Simulation summary

Formula	Space group	Case	Functional	Result
V₃BC₂	Cmcm, No. 63	-	r2SCAN	average volume per atom 9.0 A^3/atom
Sr₃Ca₃C₆S₂	P2₁, No. 4	-	BEEF-vdW	density 3.11 g cm⁻³
Cs3TeS3Cl	P63mc	temperature: 300	PET-MAD, anharmonic (SCPH), static frequency at 300 K, on a structure that the potential relaxed and DFT didn't	static SCPH frequency of the lowest zone-center optical mode at 300 K using an MLIP 18 cm-1
plumbous oxide (PbO)	P4/nmm, No. 129	-	an optimally tuned hybrid (PBE-based)	optimally tuned short-range exact-exchange fraction 16.9 %; mean-square spread of the Wannier orbital chosen for optimal tuning 1.57 Å²
sodium metaphosphate (NaPO₃)	P2₁, No. 4	-	r2SCAN+rVV10	static relative permittivity 7.1
dicalcium lead tetraoxide (Ca₂PbO₄)	Pbam, No. 55	-	r2SCAN, averaged at 300 K	mean hole effective mass mh* 2.282 m0
SrSbSe₂F	P2₁/c, No. 14	-	r2SCAN+rVV10	average volume per atom 24.9 A^3/atom
Ge₂SiO₆	P3̄1m, No. 162	-	r2SCAN	static relative permittivity 13.8